Crystal & Symmetry & Functional & Calculated E_gap [eV] \\
\hline
ScCdKBr6 & P-31c & r2SCAN+rVV10 & 3.39 \\
NbNi4Cu3O12 & Cm & HSE06 & 0.00 \\